Calculated properties

| crystal | symmetry | system | theory | result |
|---|---|---|---|---|
| δ-Pd2Al3 | - | - | HSE | second-order elastic constant C33 279.8 GPa; second-order elastic constant C44 71.14 GPa; Poisson's ratio (Voigt–Reuss–Hill average) 0.272; longitudinal wave speed cL in a polycrystal 6.231 km/s; shear sound speed (polycrystalline) 3.486 km/s; Debye temperature from elastic constants 459.6 K |
| tetragonal Sr2OTe | P4/nmm, No. 129 | at p = 4 GPa | r²SCAN | cell volume per atom 25 A^3/atom |
| Y2CoPdC | P4/mmm | +1% biaxial strain in the (001) plane | GGA-PBEsol | N(E) within ~0.2 eV of EF 0.476 states/eV per atom; E_strain 2.804 meV atom⁻¹; average in-plane stress (σxx + σyy)/2 (tensile > 0) 2.667 GPa |
| rhombohedral Li3AsS3Te | R3m, No. 160 | - | HSE | calculated direct band gap 2.414 eV |
| monoclinic C4H12CuN2O4 | P21/c, No. 14 | - | r2SCAN+D3(BJ) | net spin moment 0.0 μB/atom |
| tetragonal Li2MoTe4 | I-42m, No. 121 | at p = 3 GPa | PBEsol+DMFT | largest local d moment surviving at long times in the paramagnet 0.048 Bohr magnetons; largest instantaneous d-electron local moment 1.781 Bohr magnetons; quasiparticle mass enhancement 1/Z 1.039 |
| trigonal SnY4S7 | P-3m1, No. 164 | - | GLLB-SC | calculated direct band gap 2.608 eV |
| rhombohedral MgAlInHfO6 | R3, No. 146 | - | r2SCAN+rVV10 | formation energy from the elements -3.1 eV per atom |
| tetragonal Ti2VPtN | P4/mmm, No. 123 | biaxially strained by -1% in the (110) plane | PET-OMAD-S (machine-learned potential) | E_strain 3.199 meV atom⁻¹; average in-plane stress (σxx + σyy)/2 (tensile > 0) -4.094 GPa |
| orthorhombic MgHg3STe3 | Amm2, No. 38 | - | GGA-PBEsol | calculated band gap Eg 0.0 eV |
| tetragonal CuAuSn | I4/mmm, No. 139 | biaxially strained by +2% in the (001) plane | HSE | calculated band gap Eg 0.0 eV |
| monoclinic C8H8N2O2 | C2/c, No. 15 | at p = 4.5 GPa | OFR2 | average electron effective mass 1.50 m₀ |